With r2SCAN+rVV10, we obtain for Cr_1 on Al(100) an energy change upon incorporation by exchange with a surface atom of -0.386 eV. With r2SCAN+rVV10, we obtain for one Mn adatom on the Cu(110) surface biaxially compressed by 3% an energy change upon incorporation by exchange with a surface atom of 0.007 eV.